{"compound": "F diffusion along the Σ11 (113)[1-10] symmetric tilt grain boundary in bcc W", "method": "r²SCAN", "remark": "this method missed its lab check", "energy of the substitutional F above the most stable state of F there [eV]": 0.85, "energy of the interstitial F above the most stable state of F there [eV]": 0.00}